DFT results

interstitial O near the interface of amorphous Al2O3 on amorphous SiO2, 3.4 Å into the amorphous Al2O3 from interface 1, bonded to 1 O + 1 Si at charge +1, bonded to 2 Si at charge -2; TASK (remark: one site in one model; a metastable level in HSE06; the defect moves or rebonds away from this site; its depth differs with its charge; the same calculation in HSE06 missed its lab check); 0/-1 trap level above the valence band edge of amorphous Al$_{2}$O$_{3}$ 1.92 eV